Relaxed structures from a DFT study of the gas-phase protolysis TaHF4 + H2 → TaH2F3 + HF

They can include metastable forms and fragments. Learned potentials proposed many of the starting structures.

The products' complex (4 F, 3 H and 1 Ta atoms, singlet), relaxed in ωB97X-D3(BJ):
8
pbc="F F F"
Ta -0.264 0.113 0.588
F 0.332 -0.16 -1.794
F -0.864 -1.659 0.451
F -0.725 0.319 2.371
F 0.487 1.822 0.399
H -1.531 0.589 -0.526
H 1.203 -0.502 -1.772
H 1.362 -0.522 0.283
